DFT results

Formula; Symmetry; Case; Functional; Calculated band gap [eV]
rhombohedral perovskite BiAlO3; -; (11-20) face, slab thickness = 10.7 Å; PBE0; 3.97
ordered Cs0.5Rb0.5H; #166; (11-20) face, slab thickness = 8.8 Å; HSE06@PBE; 2.99